Crystal	Symmetry	Functional	Result
NaCu$_{2}$AmF$_{8}$	I422	DFT-r2SCAN	valence-band separation E$_{v1}$ − E$_{v2}$ within the VBM spin channel 0.00 eV; energy separation between the spin-up and spin-down valence-band maxima 1.67 eV
SrCu2(TeO3)2Cl2	P21	DFT-r2SCAN	second-order elastic constant C$_{11}$ 105 GPa; second-order elastic constant C$_{12}$ 31.5 GPa; second-order elastic constant C$_{13}$ 28.0 GPa; second-order elastic constant C$_{22}$ 66.3 GPa; second-order elastic constant C$_{23}$ 43.8 GPa; second-order elastic constant C$_{33}$ 84.3 GPa
C$_{22}$H$_{18}$N$_{4}$O$_{6}$	P$\bar{1}$	DFT-HSE06	computed band gap 2.87 eV
Sc$_{3}$CuC$_{4}$	Immm	DFT-r2SCAN	second-order elastic constant C$_{44}$ 67.4 GPa; second-order elastic constant C$_{55}$ 112 GPa; second-order elastic constant C$_{66}$ 126 GPa
Mg$_{7}$Al	P$\bar{6}$m2	DFT-r2SCAN	shortest Mg–Mg bond length 3.09 Å; Mg–Al nearest-neighbor distance 3.10 Å
Mo$_{2}$Ru$_{3}$Ga	P4/mmm	DFT-r2SCAN	absolute value of eQV_zz/h at the gallium nucleus 9.18 MHz; Ga NQR frequency ν$_{NQR}$ (highest line) 4.59 MHz
SrPd$_{2}$SbAs	I4/mmm	DFT-r2SCAN	number of 4d electrons per palladium atom in filled states 9.4; E$_{F}$-referenced center of mass of the occupied Pd 4d partial DOS -3.11 eV; number of 5s electrons per antimony atom in filled states 1.6; E$_{F}$-referenced center of mass of the occupied Sb 5s partial DOS -9.71 eV; number of 5p electrons per antimony atom in filled states 3.8; E$_{F}$-referenced center of mass of the occupied Sb 5p partial DOS -3.09 eV
RbYbFeSe$_{3}$	Cmcm	r²SCAN+rVV10	net spin moment 0.00 μB/atom
Na$_{3}$Tl$_{3}$PdBr$_{8}$	C2/m	r²SCAN+rVV10	energy above hull (E$_{hull}$) 64 meV/atom; atomisation energy per atom 2.91 eV per atom; density 5.13 g/cm³; spin-orbit-corrected formation energy per atom -1.089 eV per atom
In2TeS5	P1	DFT-HSE06	computed band gap 2.59 eV
Ba$_{5}$AuIn$_{4}$	P4/mmm	DFT-r2SCAN	ΔE$_{f}$ -0.56 eV per atom
Rb$_{2}$BeF$_{4}$	Pnma	DFT-HSE06	computed direct gap E$_{g}$^dir 9.18 eV; computed E$_{g}$ (with SOC) 9.18 eV